Simulation summary

* MgCu2SnSe4 (Pmn2_1, orthorhombic): r²SCAN+rVV10 atomic volume 23.7 A^3/atom
* (111) Tl2ReCl6 surface (Fm-3m, cubic), film thickness 16.9 Å: HISS (remark: not the ground state) electron affinity 3.94 eV